{"compound": "Ir3Au", "space_group": "Cmmm", "method": "HSE06", "volume [Å3/atom]": 14.7}
{"compound": "Au3Bi2In", "space_group": "I4/mmm", "method": "r2SCAN+SOC", "theoretical electronic band gap [eV]": 0.00}
{"compound": "WMoTaC3", "space_group": "P-6", "system": "on the lattice of WMoCrC3", "method": "LDA", "theoretical electronic band gap [eV]": 0.00}
{"compound": "SrSn2Bi", "space_group": "P4/mmm", "method": "PBEsol", "lowest optical phonon frequency at Γ (imaginary shown as negative) [cm-1]": 29.80}